Computed values

RbAu intermetallic (#2) | HSE06 | calculated band-gap energy: 0.00 eV
bismuth indium telluride (BiInTe₃) (#166) | r²SCAN+rVV10 (remark: without LO-TO splitting) | ω_max(Γ): 158 cm^-1